Simulation summary

compound, space group, method, one-dimensional √⟨u²⟩ for N at 0 K [pm], one-dimensional √⟨u²⟩ for N at room temperature [pm], one-dimensional √⟨u²⟩ for O at 0 K [pm], one-dimensional √⟨u²⟩ for O at room temperature [pm], one-dimensional √⟨u²⟩ for Ca at 0 K [pm], one-dimensional √⟨u²⟩ for Ca at room temperature [pm]
orthorhombic CaTaO2N, Pmc2_1, r2SCAN, 5.5, 7.6, 5.7, 8.1, 4.9, 8.6